Simulation summary

r2SCAN+rVV10 gives a surface Al atom (bonded to 5 O, and to S of the adsorbate; 0.8 Å below the adsorbate-free surface's top heavy atom) beside the adsorbed product of the step OH* + EtSH → SEt* + H2O on hydroxylated α-Al2O3(0001), with 15.3 bridging OH per nm² (coverage 0.73 per nm²) (remark: the product may have lower forms) a length of the shortest aluminum–oxygen bond of 1.81 Å, a largest bonded Al–O distance of 1.96 Å and an interatomic distance of the Al-S bond (substrate to adsorbate) of 2.54 Å.
r2SCAN+rVV10//rev-vdW-DF2 gives AlHF2 adsorbed on Al/Ir-terminated IrAl(110) (remark: the same calculation in rev-vdW-DF2 missed its lab check; a bond is so stretched that an adsorbate may be little more than its pieces) a binding energy to the surface (negative if bound) of -3.53 eV and a formation energy (reference species: Al(s), HF(g), H2(g)) of -5.70 eV.
DD-PBE0 on HSE06 geometries predicts that Ni incorporated on the Si sublattice (Ni_Si) in 4H-carborundum (4H polytype, charge -1, spin 3/2, on the hexagonal site of Si, about C3v symmetry, nucleus: C with 4 Si at 1.88 to 1.90 Å, 4.77 Å from the atom with the most spin, mean of 3 alike) has a ¹³C isotropic hyperfine parameter a_iso of 2.58 MHz, a dipolar ¹³C hyperfine coupling constant T (A∥ = a_iso + 2T) of 0.53 MHz and a spin density integrated over the atom's Voronoi cell of 0.013 electrons.
rev-vdW-DF2 predicts that an adlayer of (CH3)3CN on the Si termination of Mo3Si(110) (2.03 nm² cell) (remark: a forced packing, past saturation; lies above a mixture of thinner and denser layers in rev-vdW-DF2) has a work function at a coverage of 4.4 per nm² of 3.38 eV and a mean Bader partial charge summed over each adsorbate, at 4.4 adsorbates per square nanometer of -1.18 e.
r2SCAN+rVV10//rev-vdW-DF2 predicts that the reaction Ru(EtCp)2(g) + 14 NH3(g) → Ru(s) + 14 HCN(g) + 23 H2(g) (remark: this method missed its lab check, putting depositions too far uphill) has a ΔE_el for the reaction of 34.35 eV, a reaction free energy at 200 °C with each gas at 1 bar of 14.82 eV, a reaction free energy at 300 °C with each gas at 1 bar of 11.86 eV and a reaction free energy at 400 °C with each gas at 1 bar of 8.84 eV.
optB88-vdW//rev-vdW-DF2 gives AlCl2F* → AlCl2* + F* on Al/Rh-terminated RhAl(110) (remark: this method puts whole depositions too far uphill) a reaction energy at infinite separation of the adsorbed species of 0.61 eV.
PBE0-D3(BJ)//ωB97X-D3(BJ) predicts that the gas-phase dissociative ionization e⁻ + GeHEt → GeEt⁺ + H + 2 e⁻ (remark: not checked against measurements) has a reaction threshold energy from thermochemistry at 0 K of 9.62 eV.
r²SCAN predicts that Pd_ad on Pd-terminated Pd2Si(11-20) (Fe2P type) (ideal cut, lowest-energy termination) (remark: not checked against measurements; this ideal face wouldn't be stable in equilibrium; the crystal distorts easily, so it may depend on the cell) has an effective formation energy (stoichiometric bulk reference, 300 °C) of 0.05 eV.
r2SCAN on r2SCAN+rVV10 geometries predicts that a C atom (in C9H24N3Zr; bonded to 3 H and N; 3.9 Å above the adsorbate-free surface's top heavy atom; one of 2 alike) of the adsorbed product of the step O-H* + Zr(NEtMe)4 → O-Zr(NEtMe)3* + HNEtMe on low-cristobalite SiO2 (101) facet terminated by single silanols at 4.9/nm² (coverage 0.61 per nm²) (remark: the product may have lower forms) has a Bader effective charge of carbon in the ground state of 0.42 e, a C Bader charge (core-hole state, incl. hole charge) of -0.74 e and a Bader electrons gained by the adsorbate upon core-hole creation (overestimates the charge transfer) of 0.09.
r2SCAN-D4//ωB97X-D3(BJ) predicts that e + HfCl3(NCO) → NCO + HfCl3+ + 2e (dissociative ionization, gas phase) (remark: not checked against measurements) has a reaction threshold energy from thermochemistry at 0 K of 13.14 eV.
r²SCAN predicts that an O atom (neighbours Zn at 1.90 Å (which has 4 O), In at 2.09 Å (5 O), In at 2.10 Å (6 O); 2.92 Å from the defect) at an O vacancy (charge +1; the missing O was bonded to 2 In and 1 Zn; nearest metals In at 2.1 Å, In at 2.1 Å, Zn at 2.7 Å, Zn at 3.6 Å and Zn at 3.7 Å) in amorphous InGaZnO4 of low density (5.53 g/cm³) (remark: a learned potential made the glass; it may ionize in a larger cell; this form is never the stable one in HSE06) has a s-orbital spin population in the atom's PAW sphere of 0.007 electrons and a p component of the local spin magnetization in the PAW sphere of 0.033 electrons.
r2SCAN ΔSCF on r2SCAN+rVV10 geometries gives a Mo atom (bonded to 2 O and 2 Cl, and to 2 N of the surface) of intact adsorbed MoO2Cl2 on (2×1)-reconstructed Si(100) surface with one Si–NH2 and one Si–H per dimer, all Si–NH2 on the same side of the row (coverage 0.85 per nm²) (remark: its lab check passed, but had no case like this; its calibration, in a metal, may not carry over; at best metastable, as a reacted form is lower; less sure, as electrons probably drifted into a level that the hole pulls down; functionals disagree widely; less sure for a transition metal in a compound) an E_B(Mo 3d5/2) (adsorbate-free surface E_vac = 0, calibrated to one experimental line) of 235.50 eV.
r²SCAN predicts that an In atom (neighbours O at 2.04, 2.07, 2.09 and 2.10 Å; nearest metal Ga at 3.17 Å; 2.56 Å from the defect) at an O vacancy (charge +1; the missing O was bonded to 3 In and 1 Ga; nearest metals In at 1.9 Å, In at 2.1 Å, Ga at 2.4 Å, In at 2.6 Å and In at 3.8 Å) in In-Ga-O in the amorphous phase (In:Ga at. ratio 1:1) (remark: a learned potential made the glass; this form is never the stable one in HSE06) has a s-orbital spin population in the atom's PAW sphere of 0.003 electrons, a p component of the local spin magnetization in the PAW sphere of 0.003 electrons and a d-projected spin population within the atomic PAW sphere of 0.002 electrons.
binary-encounter-Bethe (BEB) theory on Hartree-Fock orbitals with an ωB97M-V threshold gives gaseous Rh(OH)2 (name: dihydroxorhodium) (remark: not checked against measurements; Hartree-Fock's electronic state may differ from DFT's) a maximum total electron ionization cross section σ_max of 8.38 Å² and an electron energy at the ionization cross section maximum of 92 eV.
PBEsol (partly with r2SCAN force constants) + T-matrix and Boltzmann transport gives a vacancy on O's site in monoclinic HfO2 in P21/c (fourfold O site, neutral, averaged over directions) (remark: the same calculation in r2SCAN missed its lab check; the host's anharmonic force constants fit less well than usual; a lower structure may have been missed; this charge state may not be the stable one) a threshold defect concentration (10% decrease in lattice thermal conductivity κ_lat, 300 K) of 1.9e+20 cm⁻³.
optB88-vdW//rev-vdW-DF2 gives CH3N adsorbed on Rh(111) (remark: the same calculation in rev-vdW-DF2 missed its lab check) a reaction energy to form it from the gases CH4, NH3 and H2 of 0.31 eV.
ωB97M-V//ωB97X-D3(BJ) gives the gas-phase dissociation Ru(allyl)I(CO)2⁺ → Ru(allyl)(CO)2⁺ + I (remark: not checked against measurements) a 0 K dissociation energy of 1.42 eV.
HSE06-D3(BJ)//r2SCAN+rVV10 gives the reaction SiH4(g) → SiH3* + H* (dissociative adsorption) at the two atoms of one dimer (bare Si and bare Si) on clean Si(001)-(2×1) with a subsurface Ga atom under the reaction site (2.36 nm² cell) (remark: r2SCAN+rVV10 missed its lab check on barriers) an E_a (relative to the adsorbed state) of 0.30 eV, a transition-state energy relative to the separated reactants of -0.20 eV and an activation energy for the back reaction of 2.10 eV.
LAK on r2SCAN geometries predicts that a Ga atom (bonded to 5 O; 3.57 Å from the defect) at an O vacancy (charge 0; the missing O was bonded to 3 Ga; nearest metals Ga at 1.6 Å, Ga at 1.7 Å, Ga at 2.4 Å, Ga at 2.8 Å and Zn at 3.1 Å) in Ga-Zn-O in the amorphous phase (Ga:Zn at. ratio 2:1) (remark: such values missed their lab check; a learned potential made the glass; includes a lasting rearrangement of the glass) has a ⁷¹Ga quadrupole coupling constant (C_Q) of 13.3 MHz.
transition-state theory on r2SCAN+rVV10 gives the reaction Ru(tmm)(CO)3 → C7H5O3Ru* + H* (by C-H scission; Ru(tmm)(CO)3 = tricarbonyl(trimethylenemethane)ruthenium) at a full inhibitor layer of butanal (bound by butanal → C4H7O* + ½ H2; 5.9 per nm²), less one molecule per cell, on clean Mo(110) (1.54 nm² cell, gas at 10 Pa) (remark: not checked against measurements; an unconfirmed saddle; the inhibitors move aside, over an unknown barrier; with estimated vibrations) a log₁₀ of the net reaction rate per surface site (s⁻¹) at 150 °C, side reactions ignored of -21.1, a log₁₀ of the net reaction rate per surface site (s⁻¹) at 250 °C, side reactions ignored of -17.7 and a log₁₀ of the net reaction rate per surface site (s⁻¹) at 350 °C, side reactions ignored of -15.3.
HSE06 ΔSCF gives the mean line of the regular Si atoms inside the amorphous SiO2 on the channel's upper face in a stack of HfO2/SiO2 on Si0.5Ge0.5(001) pseudomorphically strained to Si (remark: one small model of the interface; the alloy is an ordered stand-in; the frozen core made Si's shifts 12% too large in test molecules; includes this model's interface dipole) an E_B − ⟨E_B⟩ for Si 2p (average taken inside the Si0.5Ge0.5) of 3.70 eV.
HSE gives V_N near the Si3N4/Si(111) interface (2.2 Å into the amorphous Si3N4 from interface 2, at a site bonded to 3 Si) (remark: one site in one model; a metastable level; this method missed its lab check) a (+1/0) charge transition level above the Si VBM of 0.98 eV, a depth of the (+1/0) transition level below the Si conduction band edge of 0.14 eV, a trap energy E_T − E_V for the +1/0 transition, with respect to the a-Si3N4 valence band of 2.31 eV and an E_C − E_t (+1/0, a-Si3N4) of 2.14 eV.
r2SCAN with HSE06 band edges gives As incorporated on the O sublattice (As_O) in rock salt magnesium monoxide (with the pure elements as reservoirs) (remark: not checked against measurements) a formation energy for E_F in the middle of the band gap of 11.46 eV and a q minimizing the formation energy E_f(q) at E_F = E_g/2 above the VBM of 0.00 e.
PBE0-D3(BJ)//ωB97X-D3(BJ) predicts that gaseous NiS (name: nickel monosulfide) (remark: the singlet is spin-contaminated, so the true gap is probably about twice this) has an E_el(S = 0) − E_el(S = 1) of 0.27 eV.